| Crystal | Space group | System | Functional | Remark | Result |
|---|---|---|---|---|---|
| CaHNaO2 | P2_1 | - | r²SCAN+rVV10 | - | crystal density 2.87 g/cm³; cohesive energy of the solid 4.45 eV/atom |
| Bi4O9Sr3 | P2_1/m | - | r²SCAN+rVV10 | - | magnetic moment per atom 0.0 μ_B/atom |
| Al8Lu3Tm | R3m | - | r2SCAN | 4f moments left out | magnetic moment per atom 0.0 μ_B/atom |
| Ba2Ca13In3Pt6 | C2/m | - | PBEsol | - | formation enthalpy -0.7 eV/atom |
| CuP3Si2 | Imm2 | - | r2SCAN | - | magnetic moment per atom 0.0 μ_B/atom |
| FHOZn | Cmc2_1 | - | r²SCAN+rVV10 | - | self-trapping energy of the hole polaron 0.57 eV; ε_STH − ε_VBM 1.83 eV |
| B4Ir4Lu | P2/c | (0 0 1) surface | r2SCAN | on (001), C next to Lu, H to Ir | CH4 dissociated-state energy with the fragments next to each other (r2SCAN meta-GGA) 0.28 eV |
| AuKO4Y2 | P-3m1 | - | r2SCAN | - | electron effective mass in the lightest direction 0.47 m_e; m*_e along the heaviest axis 1.36 m_e; energy of the next band above the CBM at the same k-point, relative to the CBM 0.99 eV; smallest vertical gap to the next band up among states near the conduction band edge 0.62 eV; splitting between the spin-up and spin-down conduction band minima 0.00 eV; minimum eigenvalue of the hole effective-mass tensor 0.76 m_e |
| Ag7Al7In2Te32Zn16 | Cm | no spin | HSEsol | - | calculated E_g 1.4 eV |
| Mg5Tl2In12Si5As4P20 | I-42m | - | DD-RSH-CAM with spin-orbit coupling | - | calculated DD-RSH-CAM minimum direct gap minus fundamental gap 0.00 eV |
| O4PtV | I4_1md | - | r²SCAN+rVV10 | - | formation enthalpy -1.7 eV/atom |
| GaNaOS | Cmc2_1 | - | HSE06 | - | calculated E_g 4.2 eV |